DFT results

Formula, Space group, Functional, Remark, Energy of mixing from KLaSn2O6 and KLaZr2O6 in the P4/mmm structure [meV/atom]
tetragonal KLaZrSnO6, I4/mmm, r2SCAN+D3(BJ)-ATM, doubtful: the cell and its end members may not have kept one structure, -15.77